DFT results

a-InGaZnO (In:Ga:Zn = 5:1:3), Zn atom (bonded to 4 O; 3.30 Å from the defect) at an O vacancy holding one H (charge +1; as H on metal; the missing O was bonded to 2 In and 2 Zn; nearest metals Zn at 1.7 Å, In at 2.5 Å, In at 2.7 Å, Zn at 2.8 Å and Ga at 3.1 Å) by HSE06 on r²SCAN geometries (remark: such values missed their lab check; a learned potential made the glass; includes a lasting rearrangement of the glass) -> C_Q (e²qQ/h) of ⁶⁷Zn -23.3 MHz
amorphous In-Ga-Zn oxide (In:Ga:Zn = 1:2:1), Zn atom (bonded to 4 O; to 5 O without the defect; 2.60 Å from the defect) at interstitial H (charge -1; as a hydroxyl; nearest metals Ga at 2.3 Å, In at 2.4 Å, Ga at 2.6 Å, Zn at 2.6 Å and In at 2.6 Å) by LAK on r²SCAN geometries (remark: such values missed their lab check; a learned potential made the glass; metals trap two of the electrons, and in HSE06 such forms are almost never as stable as charge +1; includes a lasting rearrangement of the glass) -> C_Q (e²qQ/h) of ⁶⁷Zn 30.6 MHz
a-GaZnO (Ga:Zn = 1:2), Zn atom (bonded to 4 O; 2.69 Å from the defect) at interstitial H (charge +1; as a hydroxyl; nearest metals Zn at 2.5 Å, Zn at 2.7 Å, Zn at 2.8 Å, Ga at 2.8 Å and Ga at 3.1 Å) by HSE06 on r²SCAN geometries (remark: such values missed their lab check; a learned potential made the glass; includes a lasting rearrangement of the glass) -> C_Q (e²qQ/h) of ⁶⁷Zn 15.0 MHz
InGaZnO₄ in the amorphous state, Zn atom (with a share of the trapped electrons; neighbours O at 1.97, 2.01 and 2.14 Å; nearest metal Ga at 2.49 Å; 1.62 Å from the defect) at an O vacancy holding one H (charge -1; as H on metal; the missing O was bonded to 2 Ga and 1 Zn; nearest metals Ga at 1.6 Å, Zn at 1.6 Å, Ga at 1.9 Å, Zn at 3.6 Å and Ga at 3.8 Å) by r2SCAN (remark: such values missed their lab check; a learned potential made the glass; metals trap two of the electrons, and in HSE06 such forms are almost never as stable as charge +1; includes a lasting rearrangement of the glass) -> C_Q (e²qQ/h) of ⁶⁷Zn 25.0 MHz, asymmetry η_Q of the quadrupole coupling tensor 0.61